Simulation summary

1. Ir₃RuY₂ [R3̄m], (202̄5) slab: r²SCAN work function 3.5 eV
2. O₁₆Sb₅Ta₃ [P1̄]: r²SCAN formation energy per atom -2.2 eV/atom
3. CaF₆HgRb₂ [P3̄m1]: HSE06 calculated Eg (direct) 5.23 eV, calculated band gap with SOC 5.08 eV
4. IrRu [P4/nmm], (102) slab, slab: large: r²SCAN N adsorption energy (r2SCAN) -1.40 eV, O adsorption energy (r2SCAN) -0.63 eV, E_ads(N) − E_ads(O) (r2SCAN) -0.77 eV
5. KNiO2 [I-42d]: r²SCAN+U formation energy per atom -1.2 eV/atom
6. AlNa₂O₂Sc₅Sn₂ [I4/mmm]: r²SCAN volumetric mass density 3.78 g/cm³, energy above the convex hull of competing phases 87 meV/atom, crystal binding energy relative to isolated atoms 4.55 eV/atom, N(EF) 0.12 per eV per atom
7. KLi₂O₁₂Si₄V [C2]: r²SCAN volumetric mass density 2.93 g/cm³, energy above the convex hull of competing phases -16 meV/atom, crystal binding energy relative to isolated atoms 5.91 eV/atom
8. Ga₂O₃ [Pnma], hydrogen in an interstitial position: the study of a defect in DD-RSH-CAM (on r²SCAN+rVV10's structures) DD-RSH-CAM donor level of Hi below the conduction band minimum 0.26 eV, defect acceptor level above the VBM (DD-RSH-CAM) 5.50 eV, distance of the deepest charge transition level from the closer band edge, calculated with DD-RSH-CAM 0.26 eV
9. BaGaO₆SrTa [F4̄3m], (111) slab: r²SCAN γ_surf 1.5 J/m²
10. BaCuSi₂ThZn [P3m1]: PBEsol net spin moment 0.0 μ_B/atom
11. AlC₂Hf₂Zr [P6₃/mmc]: r²SCAN bulk modulus B 159 GPa
12. Al₂NbTi [Cmmm]: r²SCAN formation energy per atom -0.4 eV/atom